Computed values

Formula	Symmetry	System	Method	Heat of formation [eV per atom]
CoAgSnGe₂	Pmmn	spin polarisation off	r2SCAN meta-GGA	0.05
Ir₂Au₃	P4/nmm	-	DFT (PBEsol)	0.03